formula & space group & functional & result \\
\hline
U$_{3}$PaK$_{4}$O$_{12}$ & Im$\bar{3}$m & r²SCAN+U & U 6d orbital occupancy per atom 1.6; U 6d-band center vs. VBM (occupied states) -3.73 eV; U 5f orbital occupancy per atom 2.5; U 5f-band center vs. VBM (occupied states) -1.49 eV; O 2p orbital occupancy per atom 4.7; O 2p-band center vs. VBM (occupied states) -2.77 eV \\
KH7C3O3 & C2/m & r²SCAN+rVV10 & O 2p orbital occupancy per atom 4.8; O 2p-band center vs. VBM (occupied states) -3.23 eV \\
Fr2TiTe3 & Cmcm & r²SCAN+rVV10 & Ti 3d orbital occupancy per atom 2.7; Ti 3d-band center vs. VBM (occupied states) -1.89 eV; Te 5s orbital occupancy per atom 1.8; Te 5s-band center vs. VBM (occupied states) -10.42 eV; Te 5p orbital occupancy per atom 4.8; Te 5p-band center vs. VBM (occupied states) -1.83 eV \\
Zr2Pd2Cu2InGa & P-4m2 & DFT-r2SCAN & Ga 4p orbital occupancy per atom 2.6; mean energy of the filled gallium 4p states measured from the Fermi level -3.01 eV \\
MoCsF$_{6}$ & Immm & r²SCAN+U & Cs 5p orbital occupancy per atom 6.0; Cs 5p-band center vs. VBM (occupied states) -6.40 eV; Mo 4d orbital occupancy per atom 3.1; Mo 4d-band center vs. VBM (occupied states) -5.41 eV; F 2p orbital occupancy per atom 5.5; F 2p-band center vs. VBM (occupied states) -4.24 eV \\
Cu$_{5}$BiS$_{4}$ & Pmmn & DFT-r2SCAN & Bi 6s orbital occupancy per atom 1.9; Bi 6s-band center vs. VBM (occupied states) -11.26 eV; Bi 6p orbital occupancy per atom 2.5; Cu 3d orbital occupancy per atom 9.7; Cu 3d-band center vs. VBM (occupied states) -2.50 eV; S 3p orbital occupancy per atom 4.9 \\
Zn$_{4}$PtSc & P6/mmm & DFT-r2SCAN & Sc 3d orbital occupancy per atom 2.3; mean energy of the filled scandium 3d states measured from the Fermi level -2.07 eV; Pt 5d orbital occupancy per atom 9.2; mean energy of the filled platinum 5d states measured from the Fermi level -3.63 eV; Zn 3d orbital occupancy per atom 10; mean energy of the filled zinc 3d states measured from the Fermi level -7.65 eV \\
RuVAs & Pnma & DFT-r2SCAN & As 4p orbital occupancy per atom 3.6; mean energy of the filled arsenic 4p states measured from the Fermi level -5.00 eV \\
LaHgTc2O8 & P-3m1 & r²SCAN+rVV10 & La 5d orbital occupancy per atom 1.1; mean energy of the filled lanthanum 5d states measured from the Fermi level -5.75 eV; La 4f orbital occupancy per atom 0.2; mean energy of the filled lanthanum 4f states measured from the Fermi level -5.03 eV; Hg 5d orbital occupancy per atom 10; mean energy of the filled mercury 5d states measured from the Fermi level -6.01 eV \\
LaNiZnAl & R3m & DFT-r2SCAN & Zn 3d orbital occupancy per atom 9.9; mean energy of the filled zinc 3d states measured from the Fermi level -7.63 eV; Al 3p orbital occupancy per atom 2.7; mean energy of the filled aluminum 3p states measured from the Fermi level -2.65 eV \\
In$_{4}$PtRh$_{3}$ & I4/mmm & DFT-r2SCAN & In 5p orbital occupancy per atom 2.0; mean energy of the filled indium 5p states measured from the Fermi level -4.36 eV \\
Mg(IO$_{3}$)$_{2}$·4H$_{2}$O & P2$_{1}$/c & r²SCAN+rVV10 & H 1s orbital occupancy per atom 0.4; H 1s-band center vs. VBM (occupied states) -6.44 eV; I 5p orbital occupancy per atom 2.3; I 5p-band center vs. VBM (occupied states) -4.56 eV; O 2p orbital occupancy per atom 5.0; O 2p-band center vs. VBM (occupied states) -2.41 eV \\
Fe$_{2}$Mn$_{3}$ & P4$_{1}$32 & DFT-r2SCAN & Mn 3d orbital occupancy per atom 5.6; mean energy of the filled manganese 3d states measured from the Fermi level -2.95 eV; Fe 3d orbital occupancy per atom 6.9; mean energy of the filled iron 3d states measured from the Fermi level -2.20 eV \\
In$_{3}$TiHf$_{2}$ & Cmmm & DFT-r2SCAN & In 5p orbital occupancy per atom 2.3; mean energy of the filled indium 5p states measured from the Fermi level -3.21 eV \\
In$_{2}$MgLa & P4/mmm & DFT-r2SCAN & La 5d orbital occupancy per atom 2.7; mean energy of the filled lanthanum 5d states measured from the Fermi level -1.64 eV; La 4f orbital occupancy per atom 0.1; mean energy of the filled lanthanum 4f states measured from the Fermi level -1.16 eV; In 5s orbital occupancy per atom 1.2; mean energy of the filled indium 5s states measured from the Fermi level -5.15 eV \\
La6Sn2Te3Se & C2/m & r²SCAN+rVV10 & Se 4p orbital occupancy per atom 4.5; mean energy of the filled selenium 4p states measured from the Fermi level -4.21 eV \\